Calculated properties

[DFT-PBEsol] rock salt GaN with Dy on 33.3% of the cation sites, stress-free, one quasi-random Ga32Dy16N48 cell (remark: the same calculation in r2SCAN+rVV10 missed its lab check): energy difference from the wurtzite phase, E − E_wurtzite = 402.3 meV per formula unit
[ωB97M-V//r2SCAN+rVV10] amorphous HfO2 with 6.7 OH per nm², reaction [C2H3O2]* + Hf(MeCp)2Me(OMe) → Me* + [C2H3O2]Hf(MeCp)2(OMe)* (Hf(MeCp)2Me(OMe) = methoxo(methyl)bis(methylcyclopentadienyl)hafnium) at a full inhibitor layer of acetic acid (bound by AcOH + OH* → C2H3O2* + H2O; 6.7 per nm²), 1.19 nm² cell (remark: not checked against measurements; one patch of a glass that a learned potential made; other bonds change too): transition-state level, with the zero of energy at the separated reactants = 0.88 eV, activation barrier relative to the adsorbed state = 1.90 eV, reaction energy with the products still adsorbed, referenced to the separated reactants = 0.68 eV
[rev-vdW-DF2] NO adsorbed on bare TiN(100), coverage 0.86 per nm², intact: shortest N(adsorbate)-Ti(surface) bond length = 1.86 Å
[DFT-HSE06] monoclinic WO3 (P2_1/c), F substitutional on O, on the 4e site with 2 W neighbours at a mean 1.91 Å (remark: a less sure level; the host's gap is unsure; this method missed its lab check): transition level ε(1+/0) measured from the VBM = 2.90 eV, donor ionization energy (1+/0) = 0.21 eV
[HSE06 at r2SCAN's lattice] alpha-Al2O3 (R-3c), C on Al's site next to Ga on Al's site, charge +1, C1 symmetry: average distance between the defect C atom and 3 neighboring O atoms = 1.291 Å
[HSE06-D3(BJ)//r2SCAN+rVV10] α-cristobalite SiO2(101) slab terminated by 4.9 single Si–OH groups per nm² of surface, etch step (*NH)(*O)2SiF + HF(g) + NH3(g) → (*NH)(*O)SiF2 + *OH + NH3(g) (HF breaking the Si-O back bond, with NH3 as the proton's relay; NH in place of one of the site's O neighbours), 1.63 nm² cell (remark: r2SCAN+rVV10 missed its lab check on barriers; a barrierless path may exist; a better way to the gas may need less; a lower adsorbed state, with the proton already passed, may exist; the saddle may be that of another motion): max(E_later − E_earlier) over all pairs of states on the reaction pathway, desorption included = 1.68 eV
[HSE06-D3(BJ) on r2SCAN+rVV10 geometries] 4-layer stack of BN in Ab Bc Cb Bc stacking, sites lettered from the bottom, anions in capitals (remark: not checked against measurements): dipole potential step (upper vacuum relative to lower vacuum) = 113.6 mV, vertical electric polarisation P_2D (upwards taken as positive) = 1.006 pC/m
[ωB97M-V//ωB97X-D3(BJ)] Br atom loss from gas-phase ZnBr2⁻ to give ZnBr⁻ (remark: not checked against measurements): dissociation energy at 0 K = 2.74 eV
[ωB97M-V/SMD//B3LYP-D4] aqueous cleavage of the Ge-Ge bond of Ge(OGeH3)3-GeH3 (a cluster model of germanium under its native oxide) by water, 3 further explicit waters, in pure water, associative path (remark: this method missed its lab check; in ωB97M-V/SMD it lies below a neighboring minimum, so is no barrier from that side): Gibbs free energy of the first transition state (Ge-O bond formation and 2 H transfers) relative to the separated reactants at 25 °C = 89.8 kJ/mol
[HSE06 ΔSCF on r2SCAN geometries] amorphous InGaZnO4 cooled from the melt at 270 K/ps, O atom (neighbours Zn at 1.92 Å (which has 4 O), Zn at 2.03 Å (4 O), In at 2.09 Å (6 O), In at 2.28 Å (6 O); 1.77 Å from the defect) at an O vacancy (charge +2; the missing O was bonded to 1 In, 1 Ga and 2 Zn; nearest metals Zn at 1.6 Å, In at 2.3 Å, Zn at 2.3 Å, Ga at 2.7 Å and In at 3.4 Å) (remark: not checked against measurements; a learned potential made the glass; without the cell's charged background, about 0.2 eV higher per unit of positive charge): XPS chemical shift ΔEb of the O 1s level relative to its mean in the defect-free film = 0.36 eV
[DFT-PBEsol] cubic Pt (Fm-3m), free-standing wire, 0.86 nm across and running along [100],, 15 atoms per repeat, 300 K, current along the wire, by projection on atomic spheres (remark: another spin state competes; very sensitive to the Fermi level): ballistic conductance fraction at undercoordinated sites = 82.0 %
[RPBE//rev-vdW-DF2] the reaction SiH2Cl* → SiHCl* + H* on Mo(321) (remark: not checked against measurements): reaction energy for separately adsorbed reactants and products = -0.44 eV
[transition-state theory on optB88-vdW//r2SCAN+rVV10] (0001) surface of wurtzite CoO bearing 5.7 bridging OH groups per square nanometre, representing cobalt native oxide, reaction [C5H7O2]* + Ru(tmm)(CO)3 → [C5H7O2]Ru(tmm)(CO)2* + CO (Ru(tmm)(CO)3 = tricarbonyl(trimethylenemethane)ruthenium) at a full inhibitor layer of acetylacetone (enol) (bound by Hacac + OH* → C5H7O2* + H2O; 2.8 per nm²), less one molecule per cell,, 1.40 nm² cell, gas at 10 Pa (remark: not checked against measurements; a higher saddle may lie on the way; other bonds change too; this method nearly closes the oxide's gap; with estimated vibrations): base-10 logarithm of the per-site net rate in s⁻¹ at 150 °C, assuming no competing reactions = -22.8, base-10 logarithm of the per-site net rate in s⁻¹ at 250 °C, assuming no competing reactions = -18.6, base-10 logarithm of the per-site net rate in s⁻¹ at 350 °C, assuming no competing reactions = -15.8
[HISS] beta-Si3N4 (P63/m), O on N's site, on the N site with 3 Si neighbours at a mean 1.74 Å, net spin 1 μB at charge -2 and 0 μB at charge -3, in a metastable form at charge -3 (remark: it has rearranged away from the named sites; one charge is never the lowest (negative U); such barriers missed their lab check, and real ones can be far lower): electron capture barrier Eb (classical, CCD, initial charge state q = -2) = 0.02 eV, Marcus electron-capture barrier, q = -2 = 0.01 eV
[LAK + Landauer transport] the (10-13) twin boundary in WC-type MoP (remark: the same calculation in r2SCAN missed its lab check on pure metals' clean boundaries): resistance-area product = 1.58 fΩ m², mean electron reflectivity = 53.0 %, Landauer–Büttiker conductance per unit area = 0.3358 ×10¹⁵ S/m²
[DFT-r2SCAN] a-InZnO (In:Zn = 2:1), In atom (with a share of the trapped electrons; neighbours O at 2.10, 2.17, 2.20, 2.22 and 2.28 Å; nearest metal In at 2.94 Å; 3.91 Å from the defect) at interstitial H (charge -1; as a hydroxyl; nearest metals In at 2.6 Å, Zn at 2.7 Å, In at 2.7 Å, In at 2.7 Å and Zn at 2.8 Å) (remark: not checked against measurements; a learned potential made the glass; it may ionize in a larger cell; metals trap two of the electrons, and in HSE06 such forms are almost never as stable as charge +1; without the cell's charged background, about 0.2 eV higher per unit of positive charge; with the core hole its sign may differ): In 1s XPS binding energy shift (initial-state approximation) referenced to the mean of all In sites in the defect-free film = -0.07 eV, In 1s binding energy shift in the initial-state approximation, relative to the same atom without the defect = 0.36 eV
[optB88-vdW//rev-vdW-DF2] loss of one H atom from adsorbed CCHCHCHO to the Ru(10-11) surface, leaving CCHCHCO* and H* (remark: the same calculation in rev-vdW-DF2 missed its lab check): ETS − EIS, with the adsorbed reactant as initial state = 0.39 eV
[ωB97M-V//r2SCAN+rVV10] hydroxylated m-ZrO2(-111) slab carrying 4.5 bridging OH per nm², reaction O-H* + Ru(chd)(CO)3 → O-Ru(CO)3(chd·H)* (Ru(chd)(CO)3 = tricarbonyl(1,3-cyclohexadiene)ruthenium), 1.33 nm² cell (remark: r2SCAN+rVV10 missed its lab check on barriers; a lower path may exist): activation barrier relative to the adsorbed state = 2.23 eV, transition-state level, with the zero of energy at the separated reactants = 1.32 eV
[B3LYP-D4/C-PCM with no outer waters] [Zn(H3SiO4)(OH)(H2O)4] in water, octahedral, singlet, ligand bound by 1 O, protonated at O ×3; ligand, in any protonation state: silicate: Zn–O(ligand) distance = 2.029 Å, Zn–OH bond length = 2.010 Å, shortest Zn–O(aqua) bond length = 2.213 Å, max. zinc–water bond length r(Zn–Ow) = 2.257 Å
[r2SCAN + T-matrix and Boltzmann transport] cubic BAs (F-43m), interstitial Fe, neutral, 2 unpaired electrons, 1e20 defects/cm³ (remark: this method missed its lab check; leaves out scattering by the defect's spin or reorientation): mean inverse phonon lifetime at 1.5 THz from defect-induced force-constant changes alone = 0.13 ns⁻¹, mean inverse phonon lifetime at 2 THz from defect-induced force-constant changes alone = 0.46 ns⁻¹, mean inverse phonon lifetime at 3 THz from defect-induced force-constant changes alone = 3.5 ns⁻¹, mean inverse phonon lifetime at 4 THz from defect-induced force-constant changes alone = 26 ns⁻¹, mean inverse phonon lifetime at 6 THz from defect-induced force-constant changes alone = 70 ns⁻¹, mean inverse phonon lifetime at 8 THz from defect-induced force-constant changes alone = 67 ns⁻¹
[HSE06-D3(BJ)//r2SCAN+rVV10 with a ωB97M-V cluster correction] H/Ge(110) at a coverage of one H on every top-layer Ge atom, etch step (*Ge)(*GeH)2GeH + H2O(g) → (*GeH)2GeH(OH) + *GeH (H2O breaking the Ge-Ge back bond), 1.36 nm² cell (remark: r2SCAN+rVV10 missed its lab check on barriers; a higher saddle may lie on the way; the saddle covers only a later part of the step): Ea (from the adsorbed state) = 1.63 eV, transition-state energy minus the sum of the isolated reactant energies = 1.50 eV, largest energy rise from any state to a later one on the reaction profile (overall barrier) = 1.63 eV
[DFT-r2SCAN] near-interfacial V_O defect with one H atom added, a-SiO2 on a-InGaZnO4, model #2, 1.7 Å into the amorphous SiO2 from interface 1 (remark: one site in one model; the passivant doesn't stay bonded at the defect; this method missed its lab check): O-H bond length, charge state +3 = 0.975 Å, harmonic O–H stretching wavenumber in charge state +3 = 3580 cm⁻¹, anharmonic ν(O-H), q = +3 = 3385 cm⁻¹, harmonic O–D stretching frequency, charge state +3 = 2606 cm⁻¹, anharmonically corrected O-D stretch wavenumber for charge state +3 = 2502 cm⁻¹
[rev-vdW-DF2//r2SCAN+rVV10] 2×1-reconstructed Si(100) with both atoms of each dimer terminated by one H apiece, reaction SiH3(NSi2H6) → SiH3* + NSi2H6* (opening one of the surface's Si-Si bonds), 1.18 nm² cell (remark: not checked against measurements): reaction energy with the products still adsorbed, referenced to the separated reactants = -0.09 eV
[harmonic transition-state theory on optB88-vdW//rev-vdW-DF2] H atom transfer from adsorbed RuO(OH) to the Al-terminated RuAl(100) surface, leaving RuO2* (remark: the same calculation in rev-vdW-DF2 missed its lab check on barriers): log10(kf/s⁻¹) at 200 °C = 2.9, log10(kf/s⁻¹) at 300 °C = 4.6, log10(kf/s⁻¹) at 400 °C = 5.8, base-10 logarithm of the per-site reverse rate constant in s⁻¹ at 300 °C and unit coverages = 3.5